Formula & Symmetry & Functional & Remark & Elastic Debye temperature [K] \\
\hline
Pd$_{6}$TiZr & #194 & SevenNet-l3i5 (machine-learned potential) & - & 294.2 \\
Cl$_{2}$Cs$_{2}$F$_{2}$Pb & #139 & GGA-PBEsol & - & 163.8 \\
V5Al2 & C2/m & GGA-PBEsol & - & 486.6 \\
AgAu$_{2}$CaIn$_{3}$Y$_{2}$ & #44 & r²SCAN & - & 226.8 \\
AlCdCuHgS4 & I-4, No. 82 & r²SCAN & - & 264.2 \\
C$_{2}$Mn$_{4}$PtV & #71 & GGA-PBEsol & - & 627.1 \\
NiRuW$_{2}$ & #139 & GGA-PBEsol & - & 410.5 \\
Zn5Te3Se2 & C2 & Stillinger-Weber (force field) & - & 260.9 \\
NiO$_{4}$Zn$_{3}$ & #65 & rigid-ion Morse (force field) & not the ground state & 628.0 \\
BC$_{3}$Hf$_{2}$ & #44 & MACE-MPA-0 (machine-learned potential) & - & 499.6 \\
Al$_{2}$Ir$_{5}$Ru$_{3}$Ta$_{6}$ & #107 & PET-OMat-S (machine-learned potential) & - & 316.5 \\
Br$_{5}$InTl$_{4}$ & #87 & GGA-PBEsol & - & 108.9 \\
Al$_{4}$SSe$_{4}$Te & #25 & PET-OMat-S+D3(BJ) (machine-learned potential) & - & 256.1 \\
Ba$_{3}$Ge$_{2}$O$_{9}$Si & #166 & rigid-ion Morse (force field) & - & 477.8 \\
AsSc$_{4}$Te$_{4}$ & #87 & GGA-PBEsol & - & 283.9 \\
Br$_{3}$CsCuFr$_{3}$ & #38 & r²SCAN & - & 90.24 \\
AsCuOSr$_{2}$ & #11 & MACE-MPA-0 (machine-learned potential) & - & 298.6 \\
Ge$_{3}$HfPd$_{3}$Sc$_{2}$ & #38 & GGA-PBEsol & - & 328.4 \\
Co$_{2}$Sc$_{2}$Zn & #71 & GGA-PBEsol & - & 353.1 \\
Al$_{3}$Pt$_{3}$Ti$_{2}$ & #59 & r²SCAN & - & 352.9 \\
COZr$_{4}$ & #10 & HSE & - & 437.1 \\
Br$_{4}$Cs$_{2}$Mg & #139 & GGA-PBEsol & - & 136.8 \\
Cu$_{2}$S$_{4}$Tl$_{2}$Zr & #12 & GGA-PBEsol & - & 232.5 \\
Ge$_{2}$SnTe$_{4}$ & #12 & GGA-PBEsol & - & 169.0 \\
In4P3As & P3m1 & GGA-PBEsol & - & 275.6 \\
SrIrZn2 & R-3m & GGA-PBEsol & - & 198.7 \\
C$_{3}$CaMg & #31 & r²SCAN & - & 493.1 \\
Li2TeF6 & P-31m & r²SCAN & - & 427.1 \\
Cs$_{4}$Rb$_{4}$SeTe$_{3}$ & #107 & r²SCAN & - & 104.7 \\
3C-CGe & - & r²SCAN & - & 750.8 \\
Mg$_{2}$P$_{4}$SiSn & #82 & GGA-PBEsol & - & 370.0 \\
LaN$_{2}$W & #12 & GGA-PBEsol & doubtful: it relaxed to a cell whose proportions differ from the given one's by over 8% & 482.0 \\